Simulation summary

When rhenium (space group P6<sub>3</sub>/mmc) (in shear on (0001) along [1-100], other stresses relaxed) is calculated with DFT (r2SCAN) (remark: in r2SCAN the structure is unstable, or nearly so, even before it's strained), the Re–Re distance for the most elongated Re–Re neighbor pair under 7.9% shear strain is 2.962 Å, the Re–Re distance for the most elongated Re–Re neighbor pair under 8.4% shear strain is 2.981 Å, the Re–Re distance for the most elongated Re–Re neighbor pair under 8.8% shear strain is 2.995 Å, the Re–Re distance for the most elongated Re–Re neighbor pair under 9.2% shear strain is 3.012 Å, the Re–Re distance for the most elongated Re–Re neighbor pair under 9.6% shear strain is 3.031 Å and the Re–Re distance for the most elongated Re–Re neighbor pair under 10.5% shear strain is 3.066 Å.